First-principles data

r²SCAN+rVV10 gives ScInHfS5 (R-3m) a density of 4.50 g/cm³, an energy above competing phases of 64 meV/atom, a cohesive energy of 5.16 eV/atom and a states at Fermi level of 0.09 per eV per atom.
r²SCAN+rVV10 predicts that Ti2Ni3As4 (P21/m) has a density of 7.19 g/cm³, an energy above competing phases of 55 meV/atom, a cohesive energy of 4.72 eV/atom and a states at Fermi level of 0.59 per eV per atom.
r²SCAN+rVV10 gives YMoSbO7 (P2/c) a volume of 15.2 Å³ per atom.
r²SCAN+rVV10 gives Ni2InSb3 (P21) a density of 8.06 g/cm³, an energy above competing phases of 162 meV/atom, a cohesive energy of 3.56 eV/atom and a states at Fermi level of 0.48 per eV per atom.